DFT results

According to DFT (r2SCAN), Cu3Ge [Cmcm] has a shear elastic modulus of 51 GPa and an E of 136 GPa.

At the hybrid DFT (HSE06) level, LaAl$_3$Te$_6$ [P4/ncc, #130] shows a calculated minimum direct band gap of 1.94 eV and a calculated electronic band gap E$_g$ with SOC included of 1.69 eV.